Ba₂CoO₆Pa (space group No. 225) was studied in r2SCAN+U, where its average volume per atom equals 14 Å³ per atom.
Within DFT (r2SCAN), CrS₃Y (space group No. 62) is found to have a ratio of bulk to shear moduli (K/G) of 1.78, a longitudinal acoustic velocity of 6.10 km/s, a transverse acoustic velocity of 3.46 km/s, an average sound velocity of 3.84 km/s, a Debye temperature θ_D of 435 K and a minimum lattice thermal conductivity of 1.0 W/mK.
Within DFT (r2SCAN), Na4P2S6 (space group C2/m) is found to have a r²SCAN bandgap excluding SOC of 3.19 eV.
As measured, HfO3Pb (Pbam) has a bulk modulus of 142 GPa (orthorhombic perovskite). Within DFT (r2SCAN), HfO₃Pb (space group No. 55) is found to have a shear elastic modulus of 78.9 GPa, a Young's modulus of 198 GPa, a Poisson ratio (ν) of 0.26, a density of 10.2 g/cm³, a bulk modulus (K) of 133 GPa and an A_U of 0.11.